DFT results

Task: estimate the r2SCAN+U result for SnNbMoO6 (space group P42nm, No. 102) (remark: without LO-TO splitting).
Answer: highest optical phonon frequency at Γ 786 cm^-1

Q: What does r2SCAN+rVV10 give for Sc4GeTe4 (space group C2/m, No. 12) (remark: without LO-TO splitting)?
A: The highest optical phonon frequency at Γ is 260 cm^-1.

Q: What does r2SCAN+U give for usovite-type Ba2CaCuFe2F14 (remark: without LO-TO splitting)?
A: The highest optical phonon frequency at Γ is 564 cm^-1.

Task: estimate the r2SCAN+U result for Li3MnO4 (space group Pmn21, No. 31) (remark: without LO-TO splitting).
Answer: highest optical phonon frequency at Γ 816 cm^-1